First-principles data

LDA gives MgCd<sub>2</sub>ZnO<sub>4</sub> in P3m1 a computed E<sub>gap</sub> (HOMO-LUMO) of 0.000 eV.